Simulation summary

Formula	System	Theory	Lattice thermal conductivity along the a axis within a single 100 nm grain [W/(m·K)]	b-axis κph within one 100 nm crystallite [W/(m·K)]	Lattice thermal conductivity along the c axis within a single 100 nm grain [W/(m·K)]
grandidierite MgAl3SiO6(BO3)	at 600 K	r²SCAN	3.2	5.8	4.6